{"compound": "hexagonal AlW6SiC4", "space_group": "P-6m2, No. 187", "method": "r2SCAN+rVV10", "theoretical electronic band gap [eV]": 0.00}
{"compound": "trigonal ZrTe2", "space_group": "P-3m1, No. 164", "method": "r2SCAN+D3(BJ)", "theoretical electronic band gap [eV]": 0.00}